At the DFT-PBE level, Co (P63/mmc, hexagonal) shows a theoretical energy band gap of 0.00 eV. In experiments on Co (A1, Fm-3m), the band gap is 0 eV (metallic, no gap).

At the DFT-PBE level, YSF (R-3m, rhombohedral) shows an enthalpy of formation of -2.99 eV atom⁻¹.

According to r2SCAN+D4, AlH2(BH4) (Pban, orthorhombic) has a volume per atom of 7.1 Å³/atom.

According to DFT-PBE, chalcopyrite NaPN2 (I-42d) has an enthalpy of formation of -0.61 eV atom⁻¹.